Simulation summary

BEEF-vdW predicts that intermetallic Zr2Cu3In2 in R-3m has an atomic volume of 19.3 Å3/atom.
HSE06 gives Pb3GeO4 in I4mm a ρ_calc of 7.913 g/cm3, an avg. NN distance r_NN of 2.147 angstrom, a lattice parameter a of 5.451 angstrom, a lattice parameter c of 10.71 angstrom and a Ge-site bond length averaged over the 4 nearest neighbours of 2.045 angstrom.
DD-RSH-CAM gives In2AlBN4 in I-4 (+2% uniaxial strain along [110]) a theoretical E_g of 2.58 eV.
HSE06 gives PbSiS2Se2 in C2 an E_f of -0.34 eV per atom.
optPBE-vdW gives ZrSe5 in Cmcm (-2.4% uniaxial strain along [001], other dimensions held) an elastic strain energy of 3.831 meV per atom and a uniaxial stress (+ tensile, − compressive) of -1.846 GPa.
rVV10 predicts that Sn3O4 in P21/c (+2% uniaxial strain along [001]) has an elastic strain energy of 1.484 meV per atom and a uniaxial stress (+ tensile, − compressive) of 1.421 GPa.
r2SCAN predicts that intermetallic InCu2Sn4 in R-3m (lattice parameters set to AgCu2Sn4 values) has a density of electronic states g(E) within roughly 0.2 eV on either side of the Fermi level of 0.331 states/eV per atom.
PET-OMat-S (machine-learned potential) gives ordered CaCd0.5Zn1.5Se3 in P3m1 an E_f of -0.98 eV per atom.
PBEsol gives CdZn7S5Se3 in P3m1 a c13 of 43.00 GPa, a c33 of 132.7 GPa, a c44 of 24.15 GPa, a Poisson's ratio (Voigt–Reuss–Hill average) of 0.318, a v_L (polycrystal) of 4.764 km s⁻¹ and an isotropic aggregate V_S of 2.463 km s⁻¹.
LDA gives ZrHf2CN2 in Imm2 a density of electronic states g(E) within roughly 0.2 eV on either side of the Fermi level of 0.269 states/eV per atom.
PBEsol+SOC predicts that intermetallic CoCu2 in C2/m has a theoretical E_g of 0.00 eV.
r2SCAN gives the cesium strontium zinc selenide Cs2SrZn2Se4 in C2/m an atomic volume of 31.5 Å3/atom.
r2SCAN gives intermetallic IrAg2In3 in P2/m (remark: without LO-TO splitting) an ω_max(Γ) of 180 cm^-1.
r2SCAN predicts that Mg2GeSe4 in Fd-3m (at 1.5 GPa) has a lattice parameter a of 10.80 angstrom, a ρ_calc of 4.604 g/cm3, an avg. NN distance r_NN of 2.472 angstrom, a shortest Ge nearest-neighbour distance of 2.392 angstrom, a largest Ge–ligand distance in the first coordination shell of 2.392 angstrom and a relative volume change of -2.306 %.
SOGGA predicts that InGa2Al3As4Sb2 in Cm has an atomic volume of 25.4 Å3/atom.
PBEsol predicts that the potassium rubidium copper oxide KRb2CuO2 in I4/mmm has an E_f of -1.00 eV per atom.